Computed values

Within GGA-PBEsol, Ir5Ni (P4/mmm) is found to have a volume of 13.5 Å³/atom.

Within GGA-PBEsol, SrIrZn2 (R3m) is found to have a volume of 21.6 Å³/atom.

Within GGA-PBEsol, SrTe (strontium telluride) (No. 194) (+1.2% uniaxial strain along [11-20]) is found to have a volume of 36.7 Å³/atom.

Within SCAN, RbZnP (P63/mmc) is found to have a volume of 25.9 Å³/atom.